At the r²SCAN level, MgTe2Zn [P-4m2] shows a shear modulus of 18 GPa and a Young's modulus of 47 GPa. At the r²SCAN level, the (20-21) Al3GdPd2 surface [P6/mmm] shows a surface energy of 1.6 J/m2.